Simulation summary

We ran RPBE at r2SCAN's lattice on the P-O pair (P_C–O_C) in 4H-silicon carbide in P6_3mc (4H polytype, charge +1, C1 symmetry, atom: the defect's O, with 2 Si as neighbours) and found that its highest local vibrational mode (LVM) frequency with only this atom allowed to move is 736 cm^-1.